## splitting of chemisorbed Al(CH<sub>2</sub>CHCH<sub>2</sub>) into a aluminum adatom and adsorbed CH<sub>2</sub>CHCH<sub>2</sub> on IrAl(110) with a mixed aluminum/iridium termination
harmonic transition-state theory on optB88-vdW//rev-vdW-DF2 results
remark: the same calculation in rev-vdW-DF2 missed its lab check on barriers
log10 of the forward rate constant in s⁻¹ (200 °C): 5.5
log10 of the forward rate constant in s⁻¹ (300 °C): 6.7
log10 of the forward rate constant in s⁻¹ (400 °C): 7.7
log10 of the backward rate constant in s⁻¹ (300 °C, per site at unit coverages): 5.5

## α-cristobalite SiO<sub>2</sub>(101) with single silanols (one OH per surface Si) at 4.9 per nm², reaction O-Hf(C5H5)(NMe2)(OH)* + H2O → O-Hf(C5H5)(OH)2* + HNMe2 (co-reactant's ligand exchange; following O-H* + HfCp(NMe2)3 → O-Hf(C5H5)(NMe2)2* + HNMe2 and then O-Hf(C5H5)(NMe2)2* + H2O → O-Hf(C5H5)(NMe2)(OH)* + HNMe2; the grafted Hf is bonded to one O of the surface), 1.63 nm² simulation cell
transition-state theory on HSE06-D3(BJ)//r2SCAN+rVV10 results
remark: r2SCAN+rVV10 missed its lab check on barriers
log10 of the rate constant of crossing the barrier in s⁻¹ (from the adsorbed state, 300 °C): 8.7
log10 of the rate constant of crossing the barrier in s⁻¹ (from the adsorbed state, 400 °C): 9.0

## free-standing fluorite (Fm-3m) CeO<sub>2</sub>(110) slab with 8 cation layers, after adsorption of 1 H<sub>2</sub>O per 42 Å² on each of the two surfaces
one-shot HSE06 on r2SCAN+rVV10 orbitals and geometries results
remark: not checked against measurements; sensitive to the arrangement of H; one-shot gaps come out too wide in this compound; the k-mesh can miss a band edge
electron affinity (face with the higher vacuum level): 2.47 eV
electron affinity (face with the lower vacuum level): 2.42 eV
computed band gap (counting any surface states): 4.35 eV

## amorphous HfO2 with 6.7 OH per nm², methoxo(methyl)bis(methylcyclopentadienyl)hafnium adsorbed on a full inhibitor layer of bis(dimethylamino)dimethylsilane (bound by SiMe2(NMe2)2 + H* → SiC4H12N* + C2H7N; 1.7 per nm²), 1.19 nm² cell
optB88-vdW//r2SCAN+rVV10 results
remark: not checked against measurements; one patch of a glass that a learned potential made
molecular adsorption energy (negative if bound): -0.98 eV

## ZrO<sub>2</sub>:Y (Pca2₁, Y on 6.25% of cation sites, 1.56% of O sites vacant for charge balance), dopants filling adjacent (010) cation planes in turn, no external stress, supercell composition Zr<sub>30</sub>Y<sub>2</sub>O<sub>63</sub>
DFT (LDA) results
mean static permittivity (at fixed strain): 25.5
mean optical permittivity: 5.40
static permittivity along the long axis a (at fixed strain): 21.2
static permittivity along b (at fixed strain): 26.4
static permittivity along the polar axis c (at fixed strain): 29.0

## amorphous Al<sub>2</sub>O<sub>3</sub> (7.2 F nm⁻²), top Al atom (originally bonded to 2 O and 2 F) carrying 3 I (the surface has 3 F fewer), in-plane supercell area: 1.11 nm2
r2SCAN+rVV10 results
remark: a state may be metastable; one patch of a glass that a learned potential made; the surface is metastable, as it has a lower form
Bader charge of the Al atom: 2.32 e
total Bader charge of the ligands: -2.16 e
outward displacement of the Al atom: 1.03 Å
length of the Al atom's shortest bond to the surface: 1.84 Å
number of the Al atom's remaining bonds to the surface: 1

## initially bare Si0.5Ge0.5(100), with buckled dimers (p(2×2)), after adsorbing 6.5 Br per nm², in-plane supercell area: 1.23 nm2
r2SCAN+rVV10 results
remark: from a provisional projection; one random arrangement of the alloy
mean ICOHP of the intact back bonds to Ge, Si before the modification (surface Si bonded to 1 Br of the added atoms): -5.56 eV
mean ICOHP of the intact back bonds to Ge, Si after the modification (surface Si bonded to 1 Br of the added atoms): -5.25 eV

## hexagonal ZnO (P63mc) in which Ge substitutes for 1.39% of the Zn (dopant concentration 5.9×10²⁰ cm⁻³), non-SOC calculation, ordered array of neutral impurities, host at its undoped r2SCAN lattice constants
DFT-r2SCAN results
remark: not checked against measurements
Fermi level above the conduction band edge: 1.228 eV

## rubidium–thallium neutral-atom pair in isolation, lowest state found, referenced to the free atoms
scalar-relativistic PBE0 results
remark: not checked against measurements
interaction energy (0.35 Å apart): 10194.4 eV
interaction energy (0.4 Å apart): 7039.9 eV
interaction energy (0.45 Å apart): 4953.9 eV
interaction energy (0.5 Å apart): 3528.5 eV
interaction energy (0.6 Å apart): 1919.2 eV
interaction energy (0.7 Å apart): 1127.9 eV

## amorphous Ga2O3, O atom (bonded to 3 Ga; 3.02 Å from the defect) at interstitial H (charge +1; as a hydroxyl; nearest metals Ga at 2.5 Å, Ga at 2.7 Å, Ga at 2.8 Å, Ga at 2.8 Å and Ga at 2.8 Å)
HSE06 on r2SCAN geometries results
remark: such values missed their lab check; a learned potential made the glass
quadrupole coupling C_Q of ¹⁷O: 5.89 MHz

## iridium (Ir) (space group Fm-3m), magnesium replacing iridium at the pure edge (1/2)⟨110⟩ dislocation, dislocation with b = 1/2⟨110⟩ lying along ⟨112⟩ in the (111) slip plane, defect–image distance 9.4 Å along the line
DFT-PBEsol results
distance from Mg to its nearest atom (at the core): 2.61 Å
Löwdin charge of Mg (at the core): 1.15 e
distance of its best site from the core's centre: 2.2 Å
excess Voronoi volume of its best site in the clean core: 6.9 %

## nitrogen incorporated in place of oxygen in an amorphous InGaZnO<sub>4</sub> network quenched at 270 kelvin per picosecond, O site with bonds of 1.83 Å to Ga, 2.02 Å to Zn, and 2.14 and 2.21 Å to In before substitution
HSE06 (relaxed in HSE06) results
remark: a learned potential made the glass; not checked against measurements, and a related check on crystals missed; one site in one model
reaction energy of filling the O vacancy (negative if favourable) (from ½N2, charge 0 when empty and -1 when filled, Fermi level at the conduction band minimum): -0.18 eV
reaction energy of filling the O vacancy (negative if favourable) (from ½N2, charge +2 when empty and -1 when filled, Fermi level at the conduction band minimum): -0.61 eV

## vanadium trialuminide (Al<sub>3</sub>V) (space group I4/mmm), D0_22 structure
PBEsol + defect scattering theory results
remark: not checked against measurements; only the initial slope, as a whole at.% may add far less
residual resistivity per at.% of excess Al (dilute limit, with V vacancy as the compensating defect): 143 μΩ cm

## anatase TiO<sub>2</sub> co-doped with 1 Al and 1 Sb on Ti sites per 8 formula units, lowest in energy of the arrangements tried, relaxed to σ<sub>ij</sub> = 0, P-42m space group, indexed on the ideal anatase cell with a ≤ b
DFT (LDA) results
remark: the same calculation in r2SCAN+rVV10 missed its lab check
soft-mode frequency along a: 261 cm-1
soft-mode frequency along b: 261 cm-1
soft-mode frequency along c: 382 cm-1
soft-mode share of the ionic permittivity along a: 0.37
soft-mode share of the ionic permittivity along b: 0.37
soft-mode share of the ionic permittivity along c: 0.41

## 2H-MoS2 (space group P63/mmc), vacancy of Mo, net spin 0 μB at charge 0 and 1 μB at charge -1
DFT-HSE06 results
remark: the spin is unsure; may be a broken-symmetry spin state; such barriers missed their lab check, and real ones can be far lower
classical capture barrier from the configuration-coordinate curves (hole capture at charge -1): 0.34 eV
Marcus capture barrier (hole capture at charge -1): 0.16 eV

## splitting of surface-bound NH<sub>3</sub> into surface-bound NH<sub>2</sub> and H on the molybdenum (110) surface already carrying 2.3 cyclopentadienyl ligands per square nanometer, periodic surface cell of 1.75 square nanometres
r2SCAN+rVV10//rev-vdW-DF2 results
remark: the same calculation in rev-vdW-DF2 missed its lab check on clean surfaces' barriers; the clean surface's cell may differ in width
energy of the transition state less that on the clean surface, both relative to the gas: 0.20 eV